Simulation summary

We ran HSE on the (11-20) surface of Sc4IrCu2In in R-3m (11.6 Å film) (remark: doubtful: it includes the strain energy of another functional's geometry) and found that its γ_surf is 1.32 J/m^2.